Simulation summary

Q: What does PBEsol, with HSE06's band energies give for MoWSe₄ (space group P6̄m2, no. 187) (carriers: electrons)?
A: The mobility of electrons along the most favourable axis, calculated with full matrix elements is 350 cm² V⁻¹ s⁻¹, the ab-plane electron mobility μ_e for tetragonal, trigonal or hexagonal symmetry is 350 cm² V⁻¹ s⁻¹, the electron mobility μ_n parallel to c (tetragonal, trigonal or hexagonal symmetry) is 350 cm² V⁻¹ s⁻¹, the density-of-states-mass-weighted electron mobility is 570 cm² V⁻¹ s⁻¹, the electron transport lifetime τ_tr is 120 fs and the magnitude of the Seebeck coefficient at an electron concentration of 10¹⁸ cm⁻³ in that model is 470 μV/K.

Q: What does PBEsol, with HSE06's band energies give for BeZn₂Se₃ (space group Cmc2₁, no. 36) (carriers: electrons)?
A: The mobility of electrons along the most favourable axis, calculated with full matrix elements is 630 cm² V⁻¹ s⁻¹, the product of the electron mobility and the 3/2 power of the relative DOS effective mass is 45 cm² V⁻¹ s⁻¹, the electron transport lifetime τ_tr is 64 fs, the magnitude of the Seebeck coefficient at an electron concentration of 10¹⁸ cm⁻³ in that model is 240 μV/K, the acoustic-phonon resistivity share ρ_ac/ρ for electrons (nearest 5%) is 0.00 % and the electron density-of-states effective mass (HSE06) is 0.18 m0.